First-principles data

[PBEsol] SnHgNa₂SSe₃ (Cm): calculated band gap E_g = 0.6 eV